First-principles data

hydroxylated α-cristobalite SiO2(101) (single silanols, 4.9 OH/nm²), C atom (in C12H15HfO; bonded to H, 2 C and Hf; one of 8 alike) of the adsorbed product of the step O-Hf(MeCp)2(OMe)* + H2O → O-Hf(MeCp)2(OH)* + MeOH (earlier: Hf(MeCp)2Me(OMe) binds at O-H and loses Me as CH4), adsorbate coverage of 0.61 per nm² by r2SCAN ΔSCF on r2SCAN+rVV10 geometries (remark: its lab check passed, but had no case like this; the product may have lower forms) → BE(C 1s) relative to E_vac of the surface prior to adsorption (single-line experimental calibration) 290.22 eV
Hf(NMe2)4 adsorbed on bare NiSi(010), in the setting Pnma, whose b is the shortest axis, coverage 0.44 per nm², intact by r2SCAN+rVV10 (remark: partly dissociated, with a bond stretched by over 18%; the thin slab distorts; the surface is metastable, as it has a lower form) → distortion energy of the surface on adsorption 0.25 eV, adsorbate distortion energy 3.46 eV, interaction energy of adsorbate and substrate frozen in their adsorbed geometries -7.44 eV, change in nonlocal dispersion energy on adsorption -1.16 eV
Mo(110)-(2×1) with 0.5 ML of O in threefold hollow sites, C atom (bonded to 3 H and C) of intact adsorbed HexSH, adsorbate coverage of 0.89 per nm² by PBEsol ΔSCF on r2SCAN+rVV10 geometries (remark: its lab check passed, but had no case like this; at best metastable, as a reacted form is lower; the hole is probably overscreened in this small cell) → binding energy Eb of the carbon 1s level with respect to the Fermi energy after calibration to one experimental line 284.38 eV
gaseous GaMe(OtBu), name: (tert-butoxo)(methyl)gallium by binary-encounter-Bethe (BEB) theory on Hartree-Fock orbitals with an ωB97M-V threshold (remark: not checked against measurements) → electron-impact ionization rate constant (Maxwellian EEDF, Te = 2 eV) 5.5e-16 m³/s, electron-impact ionization rate constant (Maxwellian EEDF, Te = 3 eV) 3.6e-15 m³/s, electron-impact ionization rate constant (Maxwellian EEDF, Te = 5 eV) 2.2e-14 m³/s, electron-impact ionization rate constant (Maxwellian EEDF, Te = 10 eV) 1.2e-13 m³/s
one Li atom on free-standing pristine monolayer 1T-TiS2 by HSE06+rVV10 on r2SCAN+rVV10 geometries (remark: not checked against measurements) → permeation barrier across the sheet, referenced to the landing site 3.06 eV
Li atom dissolved interstitially in amorphous Sc2O3, q = +1, mean over supercells by r²SCAN (remark: a learned potential made the glass) → Bader charge of Li in the initial state of the migration 0.89 e, initial-state total magnetic moment for migration 0 μB, Li nearest-neighbor distance before migration 1.83 Å, deformation energy of the glass, initial site of the hop 0.91 eV
amorphous InGaZnO_x (In/Ga/Zn molar ratio 5/1/6), Zn atom (bonded to 4 O; 2.40 Å from the defect) at an O vacancy (charge 0; the missing O was bonded to 2 In and 2 Zn; nearest metals Zn at 1.7 Å, In at 1.8 Å, In at 2.0 Å, Zn at 2.4 Å and Zn at 3.1 Å) by HSE06 on r2SCAN geometries (remark: such values missed their lab check; a learned potential made the glass) → ⁶⁷Zn quadrupolar coupling constant C_Q 44.5 MHz
reaction Al(Me-amd)(C2H5)* → Al(C2H5)* + Me-amd* on Al-terminated RuAl(100), Me-amd: N,N'-dimethylacetamidinate by optB88-vdW//rev-vdW-DF2 (remark: the same calculation in rev-vdW-DF2 missed its lab check) → forward barrier Ea,fwd, referenced to the adsorbed reactant 0.76 eV